DFT results

Au2AgSn [P-6m2] by SevenNet-l3i5 (machine-learned potential) → elastic stiffness coefficient c44 19.01 GPa, Poisson's ratio ν_H in the Hill approximation 0.452
SnGePb6 [P-42m], +1.5% biaxial strain in the (001) plane, other dimensions held by DFT (r2SCAN) → mean nearest-neighbour distance 2.892 Å, minimum distance from Pb to its nearest neighbors 2.827 Å, distance from Pb to its farthest first-shell neighbor 3.016 Å
LuLaRu6Si4 [P6/mmm], at 3 GPa by DFT-PBEsol → electronic DOS in a window of about ±0.4 eV centered on the Fermi energy 0.805 states/eV per atom
BaAu5 [P6/mmm] by r2SCAN+D3(BJ) → electronic DOS in a window of about ±0.2 eV centered on the Fermi energy 0.446 states/eV per atom